DFT results

Task: estimate the PBEsol result for hexagonal VMoN2 (P-6m2) ((0001) in-plane biaxial strain of -1.5%, no out-of-plane cell relaxation).
Answer: density of states within about 0.2 eV of the Fermi level 0.482 states/eV per atom, energy relative to the unstrained cell 11.03 meV/atom and mean in-plane stress, positive in tension -13.11 GPa

Q: What does PW91 give for cubic Laves phase Be2Ta (at 12 GPa)?
A: The density of states within about 0.2 eV of the Fermi level is 0.656 states/eV per atom.

Q: What does RPBE give for rhombohedral TaWC2 (R-3m)?
A: The density of states within about 0.2 eV of the Fermi level is 0.379 states/eV per atom and the mean Fermi velocity is 7.372 10⁵ m/s.

Task: estimate the rev-vdW-DF2 result for SnGeTe2 (P4mm).
Answer: density of states within about 0.2 eV of the Fermi level 0.440 states/eV per atom and mean Fermi velocity 5.144 10⁵ m/s

Q: What does PBEsol give for tetragonal AgO (P42/mmc)?
A: The density of states within about 0.2 eV of the Fermi level is 0.439 states/eV per atom and the mean Fermi velocity is 3.613 10⁵ m/s.

Task: estimate the LDA result for siderite (FeCO3) (R-3c).
Answer: density of states within about 0.2 eV of the Fermi level 1.106 states/eV per atom, spin polarisation near the Fermi level -100 % and largest spin moment on one atom 3.573 μB
Experimentally, it has an ordered moment of 5 μB (calcite type, for Fe, neutron diffraction).

Task: estimate the PBEsol result for tetragonal TiWRh2 (P4/mmm) (-0.8% isotropic strain within the (001) plane).
Answer: density of states within about 0.2 eV of the Fermi level 0.871 states/eV per atom, mean Fermi velocity 4.046 10⁵ m/s, energy relative to the unstrained cell 2.701 meV/atom and mean in-plane stress, positive in tension -3.515 GPa

Task: estimate the PBE result for tetragonal Mn2Ir3Ni3 (P4mm).
Answer: density of states within about 0.2 eV of the Fermi level 0.856 states/eV per atom, spin polarisation near the Fermi level 19.84 % and largest spin moment on one atom 2.939 μB